1. Pt2SSe3 (C2/m): SevenNet-0 (machine-learned potential) (remark: doubtful: it includes the strain energy of another functional's geometry) energy relative to the Pm order -7.076 meV/atom